When C on N's site next to Mg on Al's site in wurtzite AlN in P63mc (charge -1, spin 1/2, about C3v symmetry, nucleus: Al with 4 N at 1.90 to 1.93 Å, 2.82 Å from the atom with the most spin) is calculated with DD-PBE0 on HSE06 geometries (remark: the isotropic part lacks core polarization), the ²⁷Al Fermi contact coupling A_iso is -3.13 MHz and the ²⁷Al anisotropic hyperfine constant b (A∥ = a + 2b) is 0.50 MHz.